A scandium-on-hafnium substitution adjacent to interstitial hydrogen (Sc<sub>Hf</sub>–H<sub>i</sub>) in o-HfO<sub>2</sub> [No. 29] (charge -1, spin 1/2, about C1 symmetry, nucleus: Hf with 7 O at 2.05 to 2.22 Å, 4.68 Å from the atom with the most spin) was studied in HSE (remark: hardly checked against measurements for such a metal; this charge is never the stable one; the electron may be partly the host's own; the orbital term is left out, and may be large; the isotropic part lacks core polarization), where its isotropic component of the ¹⁷⁷Hf hyperfine tensor equals 32.1 MHz and its axial part (A∥ − A<sub>iso</sub>)/2 of the ¹⁷⁷Hf hyperfine tensor equals 0.88 MHz.